La3YGe2 (space group Immm) / r²SCAN / elastic constant (C11): 89.2 GPa / elastic constant (C12): 29.0 GPa / elastic constant (C13): 27.5 GPa / elastic constant (C22): 90.1 GPa / elastic constant (C23): 41.3 GPa / elastic constant (C33): 121 GPa
CaGeSi (space group No. 160) / r²SCAN / elastic constant (C11): 132 GPa / elastic constant (C12): 31.3 GPa / elastic constant (C13): 24.0 GPa / elastic constant (C33): 135 GPa / elastic constant (C44): 45.4 GPa / elastic constant (C14): 4.7 GPa
V2SnCaO8 (space group No. 12) / r²SCAN / elastic constant (C44): 50.5 GPa / elastic constant (C55): 39.8 GPa / elastic constant (C66): 32.4 GPa / elastic constant (C15): -21.7 GPa / elastic constant (C25): -8.5 GPa / elastic constant (C35): -4.2 GPa
C8H6AgN3 (space group No. 14) / r2SCAN+rVV10 / elastic constant (C46): -2.8 GPa
C4H2KN3O (space group No. 14) / r2SCAN+rVV10 / elastic constant (C44): 13.0 GPa / elastic constant (C55): 8.9 GPa / elastic constant (C66): 1.5 GPa / elastic constant (C15): -3.2 GPa / elastic constant (C25): -3.0 GPa / elastic constant (C35): -2.6 GPa
SnRh2Ca2 (space group No. 15) / r²SCAN / elastic constant (C44): 29.6 GPa / elastic constant (C55): 33.2 GPa / elastic constant (C66): 38.6 GPa / elastic constant (C15): -19.7 GPa / elastic constant (C25): -2.0 GPa / elastic constant (C35): -5.6 GPa
Au4Pd2La3 (space group No. 12) / r²SCAN / elastic constant (C44): 19.8 GPa / elastic constant (C55): 29.2 GPa / elastic constant (C66): 16.5 GPa / elastic constant (C15): -19.2 GPa / elastic constant (C25): -26.2 GPa / elastic constant (C35): -9.7 GPa
Cu2LaBa2TlO7 (space group No. 25) / r²SCAN / elastic constant (C44): 45.2 GPa / elastic constant (C55): 69.9 GPa / elastic constant (C66): 50.4 GPa
Ti9Se2 (space group Pbam) / r²SCAN / elastic constant (C44): 72.9 GPa / elastic constant (C55): 59.2 GPa / elastic constant (C66): 61.7 GPa
PdTl2BrCl3 (space group No. 38) / r2SCAN+rVV10 / elastic constant (C11): 28.9 GPa / elastic constant (C12): 15.8 GPa / elastic constant (C13): 15.2 GPa / elastic constant (C22): 31.2 GPa / elastic constant (C23): 12.7 GPa / elastic constant (C33): 26.3 GPa
Y2Ba2O5 (space group No. 12) / r²SCAN / elastic constant (C46): 11.0 GPa
Sr3Ir2O7 (space group P2/c) / r²SCAN / elastic constant (C46): -18.0 GPa